According to HISS, the Mn-Fe-Pt-Pd compound Mn4FePtPd4 (P4mm) (keeping the Mn4FePtNi4 lattice) has a net magnetic moment μ of 2.22 μB per atom.
According to GGA-PBEsol, the V-Au-Zn compound VAu6Zn (P4/mmm) has a net magnetic moment μ of 0.00 μB per atom.
At the EV93 level, the Fe-Ni compound FeNi5 (P4/mmm) (+3% biaxial strain in (001), no Poisson relaxation) shows a net magnetic moment μ of 1.00 μB per atom.
According to GGA-PBEsol, CEr2F2 (P-3m1) has a net magnetic moment μ of 1.20 μB per atom.
According to r²SCAN+rVV10, the manganese chromium aluminum sulfide Mn2Cr3AlS8 (R-3m) has a net magnetic moment μ of 0.07 μB per atom.
According to B1WC, MgMnO6PbZn (R3) has a net magnetic moment μ of 0.30 μB per atom.
At the HSE06+D3(BJ) level, C12H11Cl3CoN6 (P-1) (at 0.5 GPa) shows a net magnetic moment μ of 0.09 μB per atom.
According to HSE, Li3UO4 (Pmmm) has a net magnetic moment μ of 0.12 μB per atom.
According to HSE, Fe5Sn2Si (Cmmm) (+3% uniaxial strain along [010]) (remark: not the ground state; doubtful: the cells may be in different spin or electronic states, so their differences needn't come from the stated change) has a net magnetic moment μ of 1.14 μB per atom.
At the HSE level, Re2SSeTe2 (R3m) shows a net magnetic moment μ of 0.33 μB per atom.
At the r²SCAN level, O7Si2VZr (C2) (ferromagnetic) shows a net magnetic moment μ of 0.27 μB per atom.
At the r²SCAN+SOC level, HfFe2In (P4/mmm) shows a net magnetic moment μ of 0.71 μB per atom.
According to r²SCAN0, As3H4MnNS6 (R3) (+2.25% biaxial strain in (0001), no Poisson relaxation) has a net magnetic moment μ of 0.33 μB per atom.
According to LDA, the titanium manganese telluride TiMnTe4 (C2/m) (at a pressure of 8 GPa) has a net magnetic moment μ of 0.42 μB per atom.
At the r²SCAN level, the lithium ytterbium rhodium antimonide LiYbRhSb (F-43m) shows a net magnetic moment μ of 0.12 μB per atom.
According to r²SCAN, SrPdFeP2 (F222) (on the lattice of SrPdFeAs2) has a net magnetic moment μ of 0.00 μB per atom.